First-principles data

tetragonal Al4Rh5Zr(101) slab (P4/mmm), 8.7 Å film by vdW-DF3-opt1 → DOS near EF (about ±0.2 eV) 0.446 states/eV per atom
tetragonal ZnFeTa4(101) slab (P4/mcc), 7.8 Å film by LDA → DOS near EF (about ±0.2 eV) 1.134 states/eV per atom
orthorhombic ZrHfN2(010) slab (Pmmn), 4.5 Å film by PBEsol (remark: doubtful) → DOS near EF (about ±0.2 eV) 0.302 states/eV per atom
trigonal Al2TaTi3C2(11-20) slab (P3m1), 6.1 Å film by PBEsol → DOS near EF (about ±0.2 eV) 0.641 states/eV per atom
trigonal AuPt2Sr6(11-20) slab (P-31m), 3.7 Å film by PBEsol → DOS near EF (about ±0.2 eV) 0.678 states/eV per atom
tetragonal CoHfSi(100) slab (P4/nmm), 5.5 Å film by PBEsol → DOS near EF (about ±0.2 eV) 0.991 states/eV per atom
orthorhombic Cu4Au(010) slab (Immm), 3.5 Å film by PBEsol (remark: doubtful) → DOS near EF (about ±0.2 eV) 0.335 states/eV per atom
hexagonal InCu3Au2(10-10) slab (P-62m), 4.2 Å film by optPBE-vdW (remark: doubtful) → DOS near EF (about ±0.2 eV) 0.258 states/eV per atom